According to r2SCAN, CaLa2Ag3 (space group P4/mmm) has a CIELAB lightness of 77, an a* value of -1, a CIELAB b* of 9 and a CIE 1976 a,b chroma of 9.

According to r2SCAN, TaNb2VN (space group P4/mmm) has a plasma energy of 4.83 eV, a root-mean-square Fermi velocity of 5.65 ×10⁵ m/s, a ρ_0 × λ of 12.7 ×10⁻¹⁶ Ω m², an ω_p,min of 4.24 eV, a maximum Drude plasma frequency of 5.10 eV and a ρλ product along the best axis of 11.4 ×10⁻¹⁶ Ω m².